Calculated properties

According to r2SCAN+U and HSE06, BaNiFeF7 [No. 9] has a C11 of 129 GPa, a C12 of 39.4 GPa, a C13 of 42.5 GPa, a C22 of 105 GPa, a C23 of 54.3 GPa and a C33 of 87.9 GPa.
According to r2SCAN+rVV10, GeS [No. 11] (at 300 K) has a cutoff frequency for 50% of the phonon heat transport of 52 cm-1 and a cutoff frequency for 90% of the phonon heat transport of 135 cm-1.
According to r2SCAN+rVV10, HfSn2F8 [No. 12] (remark: has imaginary modes) has a maximum imaginary frequency in the phonon spectrum (given as negative) of -20 cm-1 and a maximum phonon wavenumber of 606 cm-1.
According to HSE06 + SOC, electron transport in Sb3AsTe6 [No. 11] has a peak thermoelectric power factor per relaxation time at 300 K of 4.0 ×10¹⁰ W/(m K² s), a peak thermoelectric power factor per relaxation time at 600 K of 8.2 ×10¹⁰ W/(m K² s) and a peak thermoelectric power factor per relaxation time at 900 K of 14 ×10¹⁰ W/(m K² s).
According to r2SCAN and r2SCAN+rVV10, As2S5 [No. 43] has a n (E ∥ a) of 2.250, a n (E ∥ b) of 2.648 and an index of refraction for c-polarized light of 2.026. In experiments on As2S5 (amorphous), the refractive index is 2.2 (at 633 nm).
At the r2SCAN level, Zn3(AsO4)2 [P21/c] shows a vib. free energy (50 K) of 70 meV atom⁻¹, a vib. free energy (100 K) of 67 meV atom⁻¹, a vib. free energy (200 K) of 57 meV atom⁻¹, a vib. free energy (298 K) of 38 meV atom⁻¹, a vib. free energy (600 K) of -53 meV atom⁻¹ and a vib. free energy (1000 K) of -228 meV atom⁻¹.
At the r2SCAN + SOC level, Sc4Te5S [No. 12] (remark: The undoped crystal's own electrons and holes change the coefficient by 10 μV/K or more up to 10²¹ per cm³ at 300 K, up to 10²¹ at 600 K and up to 10²¹ at 900 K, and the second set's often at heavier doping and lower temperature too. Those values, of which some even have their sign reversed, hang on the overlap, and on giving electrons and holes the same relaxation time. r2SCAN can close a real gap) shows an equilibrium electron-hole pair density of the undoped crystal at 300 K of 3.2e+20 cm⁻³, an equilibrium electron-hole pair density of the undoped crystal at 600 K of 3.8e+20 cm⁻³ and an equilibrium electron-hole pair density of the undoped crystal at 900 K of 4.7e+20 cm⁻³.
According to HSE06 + SOC, holes in MgAlO(PO4) [P21/c] (remark: The holes are so heavy that they may hop rather than move in bands, which the calculation assumes) has a peak thermoelectric power factor per relaxation time at 300 K of 9.4 ×10¹⁰ W/(m K² s), a peak thermoelectric power factor per relaxation time at 600 K of 15 ×10¹⁰ W/(m K² s) and a peak thermoelectric power factor per relaxation time at 900 K of 15 ×10¹⁰ W/(m K² s).
At the r2SCAN+rVV10 and PBEsol+U level, AgMn2InTe4 [No. 121] (remark: signs depend on the cell's orientation) shows a piezoelectric charge coefficient d14 of 2.9 pC/N and a piezoelectric charge coefficient d36 of 3.8 pC/N.
At the r2SCAN level, ullmannite-type BiIrTe (at 300 K) shows a 100 × F_cubic/F_harmonic at classical thermal displacements of 13, a Γ_4ph as a percentage of Γ_total for heat-carrying phonons of 4 and an off-diagonal contribution to lattice thermal conductivity in percent of 0.00.
At the r2SCAN+rVV10 level, Ag6TaNbS8 [No. 115] shows an average on-site IFC (Ag) of 67 N/m, an average on-site IFC (Ta) of 387 N/m, an average on-site IFC (Nb) of 359 N/m and an average on-site IFC (S) of 149 N/m.
At the r2SCAN level, skutterudite CeRu4As12 (at 300 K) (remark: metallic, and in good metals electrons carry most of the heat; the lattice part leaves out scattering by electrons, so may be too high) shows a lattice thermal conductivity κL of 6.5 W/m-K, an isotope-pure lattice thermal conductivity (LTC) of 6.6 W/m-K, a phonon thermal conductivity κph in grains of size 100 nm of 4.2 W/m-K, a lattice thermal diffusivity αL of 3.1 mm²/s, a volumetric specific heat at constant volume of 2.11 MJ/(m³ K) and a heat-capacity-weighted anharmonic phonon linewidth as a percentage of frequency of 0.53.